formula; system; functional; remark; energy of the heaped or upright form less the flat-lying form [eV]
Mg4 supported on H-capped Si(111), with a single H atom per top-layer Si atom; non-reacted adsorption configuration; HSE06+D3(BJ)//r²SCAN+rVV10; "the same calculation in r2SCAN+rVV10 missed its lab check; a larger cell may hold a lower, longer shape; rests on an intact structure that is metastable against reacting with the surface; the program warned about an electronic state"; -0.03